Simulation summary

thermal ALD of Mo5Si3 on Si-terminated Mo5Si3(110) from MoO2Br2, then SiCl4, then H2, doses: 10 Pa for 2 s then 100 Pa for 10 s then 100 Pa for 10 s, with 5 s purges by a mean-field microkinetic model on RPBE//rev-vdW-DF2 (worse than guessing on published processes) (remark: this model missed its lab check; some by-products' volatility is assumed; saturation is unsure, as dense layers rebuild the surface; no growth of Mo5Si3, with solid SiO2 favoured; that may be false, as this functional puts deposition too far uphill) → net Mo growth per cycle at 100 °C 0.00 atoms/nm², net Si growth per cycle at 100 °C 0.00 atoms/nm², net Mo growth per cycle at 200 °C 0.00 atoms/nm², net Si growth per cycle at 200 °C 0.00 atoms/nm², net Mo growth per cycle at 300 °C 0.00 atoms/nm², net Si growth per cycle at 300 °C 0.00 atoms/nm²